Task: estimate the RPBE result for a single bismuth adatom at an A-type step, with its square microfacet, on Os(0001) (remark: the same calculation in r2SCAN+rVV10 missed its lab check on metal adatoms).
Answer: adatom binding energy at the foot of the step, relative to the free atom (negative if bound) -4.501 eV

Task: estimate the r2SCAN+rVV10 result for a single Zr adatom at a close-packed step of Cu(100) (remark: this method missed its lab check on metal adatoms; the adatom is metastable, as it's lower once it enters or rearranges the surface).
Answer: adatom binding energy at the foot of the step, relative to the free atom (negative if bound) -5.216 eV

Task: estimate the r2SCAN+rVV10 result for a single Zn adatom at an A step (with a square microfacet) of Ni(111) (remark: this method missed its lab check on metal adatoms).
Answer: adatom binding energy at the foot of the step, relative to the free atom (negative if bound) -2.531 eV

Q: What does RPBE give for a single Co adatom at a close-packed step of Ta(110) (remark: the same calculation in r2SCAN+rVV10 missed its lab check on metal adatoms; functionals disagree on its spin)?
A: The adatom binding energy at the foot of the step, relative to the free atom (negative if bound) is -4.753 eV.

Q: What does RPBE give for a single titanium adatom at an A-type step, with its square microfacet, on Re(0001) (remark: the same calculation in r2SCAN+rVV10 missed its lab check on metal adatoms)?
A: The adatom binding energy at the foot of the step, relative to the free atom (negative if bound) is -5.856 eV.

Q: What does RPBE give for an isolated Cu adatom at the B-type step (triangular microfacet) on Mg(0001) (remark: the same calculation in r2SCAN+rVV10 missed its lab check on metal adatoms; the adatom is metastable, as it's lower once it enters or rearranges the surface)?
A: The adatom binding energy at the foot of the step, relative to the free atom (negative if bound) is -2.765 eV.

Q: What does RPBE give for an isolated Cu adatom at the B-type step (triangular microfacet) on Zr(0001) (remark: the same calculation in r2SCAN+rVV10 missed its lab check on metal adatoms; the program warned about an electronic state; the slab's magnetism may be an artefact)?
A: The adatom binding energy at the foot of the step, relative to the free atom (negative if bound) is -3.432 eV.

Task: estimate the RPBE result for an In monomer at a close-packed step on Ag(100) (remark: the same calculation in r2SCAN+rVV10 missed its lab check on metal adatoms).
Answer: adatom binding energy at the foot of the step, relative to the free atom (negative if bound) -2.115 eV

Task: estimate the r2SCAN+rVV10 result for a Pt monomer at a close-packed step on Au(100) (remark: this method missed its lab check on metal adatoms; the adatom is metastable, as it's lower once it enters or rearranges the surface).
Answer: adatom binding energy at the foot of the step, relative to the free atom (negative if bound) -5.087 eV

Q: What does PBEsol give for a Cr monomer at a close-packed step on Al(100) (remark: the same calculation in r2SCAN+rVV10 missed its lab check on metal adatoms)?
A: The adatom binding energy at the foot of the step, relative to the free atom (negative if bound) is -3.200 eV.

Q: What does RPBE give for an isolated Nb adatom at the B-type step (triangular microfacet) on Rh(111) (remark: the same calculation in r2SCAN+rVV10 missed its lab check on metal adatoms; the adatom is metastable, as it's lower once it enters or rearranges the surface)?
A: The adatom binding energy at the foot of the step, relative to the free atom (negative if bound) is -7.074 eV.

Task: estimate the RPBE result for a single Hf adatom at a B step (with a triangular microfacet) of Pt(111) (remark: the same calculation in r2SCAN+rVV10 missed its lab check on metal adatoms; the adatom is metastable, as it's lower once it enters or rearranges the surface; the program warned about an electronic state).
Answer: adatom binding energy at the foot of the step, relative to the free atom (negative if bound) -8.386 eV

Q: What does r2SCAN+rVV10 give for a Hf monomer at a close-packed step on Mo(110) (remark: this method missed its lab check on metal adatoms; the slab's magnetism may be an artefact)?
A: The adatom binding energy at the foot of the step, relative to the free atom (negative if bound) is -7.275 eV.

Q: What does r2SCAN+rVV10 give for a Sn monomer at a close-packed step on Ir(100) (remark: this method missed its lab check on metal adatoms)?
A: The adatom binding energy at the foot of the step, relative to the free atom (negative if bound) is -6.154 eV.

Task: estimate the PBEsol result for a single Sb adatom at an A step (with a square microfacet) of Zn(0001) (remark: not checked against measurements).
Answer: adatom binding energy at the foot of the step, relative to the free atom (negative if bound) -3.636 eV

Task: estimate the PBEsol result for an isolated Ni adatom at the B-type step (triangular microfacet) on Ru(0001) (remark: the same calculation in r2SCAN+rVV10 missed its lab check on metal adatoms).
Answer: adatom binding energy at the foot of the step, relative to the free atom (negative if bound) -5.320 eV